Compound & Case & Method & Nearest Ni neighbour distance from the Sn solute [Å] & Nearest Al neighbour distance from the Sn solute [Å] & Volume of the Voronoi polyhedron around the Sn solute [Å^3] \\
\hline
Sn substituting for Ni at the Σ3 (112)[1-10] symmetric tilt grain boundary in CsCl-type NiAl & most stable site, one solute atom per 0.80 nm² & r2SCAN & 2.47 & 2.63 & 14.0 \\